Calculated properties

formula; space group; theory; result
Cu8 Mg3 Sc1; #160; DFT (r2SCAN); "single-crystal elastic constant C11 168 GPa; single-crystal elastic constant C12 82.5 GPa; single-crystal elastic constant C13 72.8 GPa; single-crystal elastic constant C33 177 GPa; single-crystal elastic constant C44 38.5 GPa; single-crystal elastic constant C14 -13.1 GPa"
Ag1 O8 Rb1 S2; #2; r2SCAN shifted to the HSE06 gap; "589 nm refractive index along an indicatrix axis inclined at 45° to b 1.62; 589 nm refractive index along an indicatrix axis inclined at 31° to a 2.93; refractive index at 589 nm at 30° to the c axis 3.32"